First-principles data

1. GaAs(110), with one OH on each top Ga and one H on each top As, etch step *Ga + *AsH2 + HF(g) → *Ga-F + AsH3(g) (HF turning AsH2 into AsH3; once the site has reacted with 1 HF), 1.35 nm² supercell: HSE06-D3(BJ)//r²SCAN+rVV10 (remark: not checked against measurements; a higher saddle may lie on the way; a lower path may exist; a surface atom is also pulled from its site; the saddle covers only a later part of the step; the saddle covers only part of the step; the surface is metastable, as it has a lower form) reverse barrier (from the adsorbed products) 0.22 eV
2. ZB InP, pair made of a nitrogen dopant on a phosphorus site and interstitial hydrogen, minimum-energy configuration at every charge state: DD-r²SCAN relaxation volume (charge +1, Fermi level at the valence band top) -4.8 Å³, relaxation volume (charge +1, Fermi level at the conduction band bottom) 9.2 Å³, slope of the formation energy with tensile biaxial strain in the (001) plane (charge +1, Fermi level at the valence band top) 19 meV/%, slope of the formation energy with tensile strain under uniaxial stress along [110] (charge +1, Fermi level at the valence band top, minimum over orientations) -18 meV/%, slope of the formation energy with tensile strain under uniaxial stress along [110] (charge +1, Fermi level at the valence band top, maximum over orientations) 37 meV/%